Calculated properties

## WAg₂Ni₂ (space group C2/m, No. 12)
r2SCAN results
longest W–neighbour distance in the first coordination sphere: 3.034 angstrom

## GdAlH₆ (space group R3̄m, No. 166)
PBEsol results
remark: doubtful
CBM effective mass: 7.95 m₀

## Sr₂Mo₂NO₅ (space group P4/mmm, No. 123)
HSE06 results
computed bandgap energy: 0.00 eV

## Co3Ru2Cu2 (space group C2/m)
PBEsol results
mass density: 10.41 g/cm3
mean NN distance: 2.459 angstrom
a: 10.94 angstrom
b-axis length: 2.551 angstrom
c-axis lattice parameter: 6.208 angstrom
angle β between the conventional lattice vectors a and c: 111.3 °

## S₂I (space group C2/m, No. 12)
PET-OMat-S+D3(BJ) (machine-learned potential) results
ΔE_f: -0.03 eV atom⁻¹

## Pd₈Ge (space group I4/mmm, No. 139)
HSE06 results
electronic DOS in a window of about ±0.2 eV centered on the Fermi energy: 0.732 states/eV per atom

## Zn₃SnHg₂S₆ (space group P1, No. 1)
r2SCAN results
θ_D^el: 156.3 K

## Mo3Co4Sn2 (space group P-3m1)
r2SCAN results
a: 4.313 angstrom
c-axis lattice parameter: 8.042 angstrom
mass density: 9.756 g/cm3
mean NN distance: 2.623 angstrom
min. Mo–1NN distance: 2.619 angstrom
longest Mo–neighbour distance in the first coordination sphere: 3.078 angstrom